Simulation summary

- SnHf2S3Se3 (space group P3m1), In_Sn center, 1 in 4: LDA (remark: doubtful: it includes the strain energy of another functional's geometry) substitution energy 0.49 eV
- MoO2, (111) film, about 8 Å thick, with S for the outermost O: LDA density of states within about 0.2 eV of the Fermi energy 0.721 states/eV per atom, spin polarization ratio near the Fermi energy -5.10 %, maximum site-projected spin moment 1.361 Bohr magnetons
- NaFeO6I (space group P312), (11-20) surface, 7.5 Å film: PBEsol+U ionization energy 6.73 eV
- AuAg5Zn6 (space group C2/m), (100) surface, 6.8 Å film: SG4 calculated bandgap 0.00 eV
- SnMo6Se8 Chevrel phase, As_Sn center, 1 in 4: LDA density of states within about 0.4 eV of the Fermi energy 0.452 states/eV per atom
- MgSc4Al5 (space group P4/mmm): SOGGA density of states within about 0.2 eV of the Fermi energy 0.576 states/eV per atom
- TaTi2(10-11) surface (space group P6/mmm), 11.3 Å film: HSEsol calculated bandgap 0.00 eV
- AgInTe2 (space group I-42d), Hf substituting for In, 1 in 8: vdW-DF2 (remark: doubtful: the moment doesn't fit the electron count, so bands are partly filled on this k-mesh) net magnetic moment of the simulation cell (spin only) 0.780 Bohr magnetons, maximum site-projected spin moment 0.258 Bohr magnetons
- cotunnite HfO2 (space group Pnma), Si substituting for Hf, 1 in 16: AM05 (remark: doubtful: it includes the strain energy of another functional's geometry) substitution energy 4.27 eV
- Rb3NiO2 (space group P42/mnm), (100) surface, 9.3 Å film: r2SCAN work function 2.05 eV
- CaBa2B2S6 (space group C2/m): HSE06 formation energy per atom -1.52 eV atom⁻¹
- double perovskite FeCa2SbO6, Mn_Fe center, 1 in 4: PBEsol (remark: not the ground state) net magnetic moment of the simulation cell (spin only) 17 Bohr magnetons, maximum site-projected spin moment 3.755 Bohr magnetons